barium scandium tantalum oxide (Ba<sub>2</sub>ScTaO<sub>6</sub>) (Pmm2) (under uniaxial strain of -3% in the [100] direction) was studied in PBE (remark: doubtful), where its electron effective mass m* equals 0.90 mₑ.